Relaxed structures from a DFT study of the reaction MoF5* → MoF4* + F* on Mo(110) precovered with 10.7 NH per nm²

They can include metastable forms and reference structures, such as a clean host or a free molecule. Learned potentials proposed many of the starting structures, and made any amorphous part.

A slab (H12Mo64N12), relaxed in rev-vdW-DF2 with the first 32 atoms held:
88
Lattice="10.9074 0 0 -3.6358 10.2836 0 0 0 22.5" pbc="T T F"
Mo 0 0 6
Mo 2.727 0 6
Mo 5.454 0 6
Mo 8.181 0 6
Mo -0.909 2.571 6
Mo 1.818 2.571 6
Mo 4.545 2.571 6
Mo 7.272 2.571 6
Mo -1.818 5.142 6
Mo 0.909 5.142 6
Mo 3.636 5.142 6
Mo 6.363 5.142 6
Mo -2.727 7.713 6
Mo 0 7.713 6
Mo 2.727 7.713 6
Mo 5.454 7.713 6
Mo 0.909 1.285 8.226
Mo 3.636 1.285 8.226
Mo 6.363 1.285 8.226
Mo 9.089 1.285 8.226
Mo 0 3.856 8.226
Mo 2.727 3.856 8.226
Mo 5.454 3.856 8.226
Mo 8.181 3.856 8.226
Mo -0.909 6.427 8.226
Mo 1.818 6.427 8.226
Mo 4.545 6.427 8.226
Mo 7.272 6.427 8.226
Mo -1.818 8.998 8.226
Mo 0.909 8.998 8.226
Mo 3.636 8.998 8.226
Mo 6.363 8.998 8.226
Mo -0.025 0.075 10.444
Mo -0.924 2.646 10.434
Mo 7.238 2.606 10.441
Mo 3.659 5.097 10.413
Mo 9.055 5.215 10.449
Mo -0.025 7.725 10.441
Mo 2.726 0.007 10.487
Mo 8.127 0.014 10.5
Mo 4.555 2.523 10.458
Mo 1.828 2.595 10.472
Mo 0.907 5.16 10.458
Mo 6.331 5.163 10.463
Mo 2.726 7.66 10.493
Mo 5.432 7.717 10.457
Mo -2.75 7.778 10.456
Mo 1.832 10.237 10.496
Mo 1.87 6.238 12.608
Mo 3.566 1.158 12.726
Mo 8.922 1.728 12.652
Mo 5.492 3.441 12.705
Mo 2.666 3.737 12.674
Mo -0.134 3.919 12.691
Mo 8.027 4.281 12.69
Mo 4.586 6.076 12.71
Mo 7.161 6.835 12.696
Mo 6.275 9.385 12.668
Mo 6.369 0.845 12.822
Mo 0.785 1.375 12.759
Mo -0.94 6.512 12.765
Mo 3.728 8.636 12.775
Mo 0.889 8.837 12.775
Mo -1.903 9.094 12.773
N 8.332 0.049 13.699
N 7.229 2.579 13.743
N 6.293 5.136 13.727
N 5.46 7.717 13.769
N 2.311 2.201 13.986
N -0.524 2.351 13.984
N -1.381 4.89 13.988
N 0.627 7.129 13.975
N -2.283 7.463 14.016
N -0.394 9.845 14.002
N -3.226 10.054 14.026
N 2.32 9.473 14.08
H 8.278 0.04 14.728
H 7.268 2.626 14.774
H 6.323 5.115 14.758
H 5.513 7.682 14.798
H 2.236 2.19 15.008
H -0.568 2.411 15.009
H -1.375 4.87 15.014
H 0.655 7.121 15.001
H -2.29 7.494 15.043
H -0.445 9.893 15.026
H 2.219 9.451 15.103
H -3.252 10.072 15.053
